We ran r²SCAN on lanthanum orthoantimonate (LaSbO₄) in C2/c and found that its total magnetic moment per atom is 0.0 μ_B/atom.